Within HSE06 ΔSCF on r2SCAN+rVV10 geometries, a surface Hf atom (bonded to 6 O, and to O of the adsorbate; 1.8 Å below the adsorbate-free surface's top heavy atom; one of 3 alike) beside intact adsorbed Ti(OMe)4 on hydroxylated m-HfO₂(1̄11) with terminal and bridging OH coverages of 2.3 and 2.3 nm⁻² (adsorption density 0.76 nm⁻²) (remark: its lab check passed, but had no case like this; a bond of the surface opens; less sure for a transition metal in a compound) is found to have an E_B(Hf 4f7/2) − E_B(substrate Hf 4f7/2) of 0.21 eV.